rhombohedral Al2Co4VCr (space group R-3m) by PBEsol -> cell volume per atom 11 Å^3/atom